Calculated properties

SrAu3 (space group No. 166) by PET-OMat-S (machine-learned potential) -> formation energy -0.56 eV per atom
CaMgLa4Se3S3 (space group P2/m) by MS-PBEl -> formation energy -1.91 eV per atom
Ni2Co8Pt (space group No. 12) by GGA-PBEsol -> formation energy 0.00 eV per atom
Zr4CoNiPt2 (space group Pm) by HSE -> formation energy -0.74 eV per atom
Ti3MoWRh (space group No. 139) by r²SCAN -> formation energy -0.32 eV per atom
CaYO2Cl (space group No. 12) by r²SCAN+D3(BJ)-ATM -> formation energy -3.43 eV per atom
BiAs3S6 (space group No. 11), ultrathin sheet, layer count 1 by DFT-LDA (remark: doubtful: it includes the strain energy of another functional's geometry) -> formation energy -0.18 eV per atom
Sr2In2Al (space group No. 12) by MACE-MPA-0 (machine-learned potential) -> formation energy -0.38 eV per atom
Au5Ag2Cu (space group I4/mmm) by PET-OMAD-S (machine-learned potential) -> formation energy -0.04 eV per atom
Fe4Pt3CuNi (space group No. 8) by PET-OMat-S (machine-learned potential) -> formation energy -0.14 eV per atom
Ca2Sc3Se6 (space group No. 12) by GGA-PBEsol -> formation energy -1.85 eV per atom
Sc2AsO (space group No. 166) by SevenNet-0 (machine-learned potential) (remark: doubtful: it relaxed to a cell whose proportions differ from the given one's by over 8%) -> formation energy -2.03 eV per atom
Sc4NiCu3 (space group No. 123) by GGA-PBEsol -> formation energy -0.33 eV per atom
TaIr2 (space group No. 141) by GGA-PBEsol -> formation energy -0.65 eV per atom
TaMoReS6 (space group No. 8), ultrathin sheet, layer count 1 by PET-OMAD-S+D3(BJ) (machine-learned potential) -> formation energy -0.87 eV per atom
barium orthovanadate (space group No. 166) by HSE -> formation energy -3.02 eV per atom